DFT results

Task: estimate the DFT (r2SCAN) result for Ti3VN4 (Pm-3m).
Answer: largest local moment 1.54 μB, J_s 0.00 T, magnitude of the spin polarization at the Fermi level 0.0 % and min(E_non-FM) − E_FM -223 meV per magnetic atom

In experiments on HgTe (cubic, F-43m), the formation enthalpy is -32.2 kJ/mol (298 K).
Task: estimate the r2SCAN+D4 result for cinnabar-type HgTe.
Answer: formation energy from the elements -0.16 eV atom⁻¹

Q: What does DFT (r2SCAN) give for GdTa2V2C5 (R-3m)?
A: The shear elastic modulus is 182 GPa and the Young's modulus E is 441 GPa.

Task: estimate the DFT (PBE) result for V5MoSi2 (P-4m2).
Answer: formation energy from the elements -0.47 eV atom⁻¹

Q: What does hybrid DFT (HSE06) give for RbYS2 (R-3m)?
A: The computed smallest direct band-gap energy E_g,dir is 4.02 eV and the crystallographic density D_x is 3.62 g cm⁻³.

Experiment gives MgAg (Pm-3m) a density of 6.089 g/cm³ (beta', single crystal, 150 K).
Q: What does DFT (r2SCAN) give for CsCl-type MgAg?
A: The crystallographic density D_x is 6.09 g cm⁻³, the energy above the convex hull of competing phases is -29 meV atom⁻¹, the cohesive energy is 2.50 eV atom⁻¹ and the electronic DOS g(E_F) is 0.27 per eV per atom.

Q: What does r2SCANh give for Lu2CdSnO6 (R3)?
A: The computed band gap E_g is 4.18 eV.

Q: What does hybrid DFT (HSE06) give for LiBe(SO4)F (C2221)?
A: The magnetization M is 0.00 μB/atom.

Task: estimate the DFT (r2SCAN) result for ScTi3S6 (R-3).
Answer: crystallographic density D_x 3.38 g cm⁻³, energy above the convex hull of competing phases 43 meV atom⁻¹, cohesive energy 5.32 eV atom⁻¹ and electronic DOS g(E_F) 0.52 per eV per atom

Task: estimate the DFT (r2SCAN) result for CsCoH3 (P63/mmc).
Answer: formation energy from the elements -0.22 eV atom⁻¹

Task: estimate the DFT (r2SCAN) result for MnAsTe (P21/c).
Answer: bulk modulus B_0 58 GPa

Q: What does an independent-particle absorption spectrum (r2SCAN+rVV10, shifted to G0W0's gap) give for BaSe (Cmcm) (gap: G0W0, wavelength: 589, thickness: 500)?
A: The Abbe's number is 15.3.